Computed values

r²SCAN+rVV10 run on P63/mmc MoTe2(0001) on P42/nmc HfO2(101) finished: ideal work of separation = 0.525 J m-2, shortest interatomic distance across the interface = 3.25 Å, interface dipole Δ = -0.590 eV
r²SCAN+rVV10 run on film of PtCoO₂(0001) (R3̄m) on Bi₂Ru₂O₇(111) (Fd3̄m) finished: ideal work of separation = 3.89 J m-2, shortest interatomic distance across the interface = 1.98 Å
r²SCAN+rVV10 run on film of TaIr₃(110) (Pm3̄m) on ZnTe(110) (F4̄3m), fit 2 (remark: this method failed a lab check: work of separation) finished: ideal work of separation = 2.23 J m-2
r²SCAN+rVV10 run on film of Ru(0001) (P6₃/mmc) on NiSi(011) (Pnma), fit 3 finished: ideal work of separation = 4.25 J m-2, shortest interatomic distance across the interface = 2.26 Å, work function difference (Ru minus NiSi) = 0.276 eV